DFT results

Ru2TaNbC3 in P-1 by r2SCAN → formation energy -0.2 eV/atom